First-principles data

When monoclinic Al₃As₂GaNP (Cm, #8) is calculated with PET-MAD-S 1.6 (machine-learned potential), the volume is 18 Å³/atom.
When a Nb dopant on a Ti site (Nb_Ti) (site 4 of 4) in tetragonal CN₄Ti₈ (P-4m2, #115) (sublattice concentration 1/16) is calculated with r2SCAN+SOC, the density of states within about 0.4 eV of the Fermi level is 0.524 states/eV per atom.